Calculated properties

Formula	System	Method	Remark	Core-level C 1s binding-energy shift (relative to C bonded to 3 H and C in gaseous BuNH2) [eV]	Initial-state part of the C 1s shift (relative to C bonded to 3 H and C in gaseous BuNH2) [eV]	Final-state (screening) part of the C 1s shift (relative to C bonded to 3 H and C in gaseous BuNH2) [eV]
dried a-SiO₂ with strained, exposed Si atoms and 1.4 free OH groups per nm²	C atom (bonded to 3 H and C) of intact adsorbed BuNH2, θ = 0.69 nm⁻²	r2SCAN ΔSCF on r2SCAN+rVV10 geometries	not checked against measurements; one small patch, and a learned potential made the glass; the surface is metastable, as it has a lower form	-0.15	0.62	-0.77